Calculated properties

In2AlAs3 (P63mc), (10-10) surface, 10.9 Å film by DFT-PBEsol → computed energy gap 0.8 eV
Y6SiS5 (C2/m) by WC → DOS near EF (about ±0.4 eV) 0.380 states/eV per atom
Cd₂Hg₂STe₃ (Cm) by DFT-PBEsol → computed energy gap 0.0 eV
SnGe₁₀Si (Cm), neutral missing Ge atom (site 4 of 10), 36-atom host supercell by DFT-r2SCAN → mean outward displacement of first-shell atoms from the defect site -0.154 Å, maximum host-atom displacement 0.248 Å
RhCo₂(100) surface (P4/nmm), t_film = 3.9 Å by DFT-r2SCAN → net magnetic moment μ 1.6 μB per atom
Hf₄S(001) surface (P2/c), t_film = 11.4 Å by PET-OMat-S (machine-learned potential) → γ_surf 1.7 J/m^2
Hf₄MoC₅ (R3̄m), neutral C self-interstitial, 30-atom host supercell by TM → DOS near EF (about ±0.4 eV) 0.223 states/eV per atom
MgZnRhO₄ (Imma), Fe dopant on a Rh site, 1 out of 4 by DFT-r2SCAN → DOS near EF (about ±0.4 eV) 0.260 states/eV per atom, DOS spin polarization near EF -62.52 %, net spin magnetic moment per cell 6.999 μ_B, largest local spin magnetic moment μ_spin 3.349 μ_B
Li3SbO4 (P2/c), S substituting for O (6-fold site), 4.17% S by DFT-HSE06 → computed maximum bandgap in the neighbourhood of the Fermi energy 3.825 eV, computed occupied-unoccupied gap 3.825 eV
Pb₄Sn₂Mg₂Te₃S₅ (P1) by DFT-r2SCAN → electron effective mass m* 0.41 mₑ
MnNiCu₂ (I4̄m2) by OFR2 → net magnetic moment μ 1.0 μB per atom
Cd2HgS3 (P63mc), Sb substituting for Cd (site 2 of 2), 1 in 12 by r²SCAN+rVV10 → computed occupied-unoccupied gap 0.000 eV
WCo₂Ni(100) surface (I4̄m2), t_film = 3.5 Å by HSE12s → computed energy gap 0.0 eV
HfRu₃C (Pm3̄m), Zr dopant on a Hf site, 1 out of 8 by PET-OMAD-S (machine-learned potential) → ΔE_sub 0.1 eV
SrSnCdSb2 (Cmc21) by DFT-HSE06 → computed energy gap 0.0 eV
Pd11PtAl4 (Amm2) by PET-OMat-S (machine-learned potential) → compression modulus 162 GPa